Calculated properties

magnesium zinc oxide (MgZn2O3) in P3m1, (0001) in-plane biaxial strain of +1%; DFT-PBEsol (remark: without LO-TO splitting); highest zone-center phonon: 573 cm-1